Calculated properties

Q: What does GLLB-SC give for IrTe₆Br₃ in R3̄c, No. 167 (ε_[0001] = +1.5%, uniaxial)?
A: The hole conductivity effective mass (directional harmonic mean) is 0.617 m0.

Task: estimate the r²SCAN+D3(BJ) result for WMoSSe3 in Pm (+1.6% uniaxial strain along [010]).
Answer: hole conductivity effective mass (directional harmonic mean) 0.816 m0, energy relative to the unstrained structure 2.830 meV/atom and longitudinal stress in uniaxial tension (+) or compression (−) 2.903 GPa

Task: estimate the TASK result for AsN₂F₅ in Immm, No. 71 (remark: doubtful).
Answer: hole conductivity effective mass (directional harmonic mean) 6.228 m0

Q: What does LDA give for C₁₂H₄Cl₄S₄ in P2₁/c, No. 14 (1 GPa) (remark: doubtful)?
A: The hole conductivity effective mass (directional harmonic mean) is 5.130 m0.

Q: What does PBEsol give for Ca₅P₈ (calcium phosphide) in C2/m, No. 12 ((001) in-plane biaxial strain of -1%)?
A: The hole conductivity effective mass (directional harmonic mean) is 0.516 m0, the energy relative to the unstrained structure is 1.748 meV/atom and the average in-plane stress (tensile positive) is -1.230 GPa.

Q: What does r2SCAN give for B₄P₃As in R3m, No. 160?
A: The hole conductivity effective mass (directional harmonic mean) is 0.260 m0.

Task: estimate the r²SCAN+D3(BJ) result for C₈H₆IN in P1̄, No. 2.
Answer: hole conductivity effective mass (directional harmonic mean) 1.740 m0

Task: estimate the MVS result for Ba₅Sb₂OS in P4/mmm, No. 123.
Answer: hole conductivity effective mass (directional harmonic mean) 0.340 m0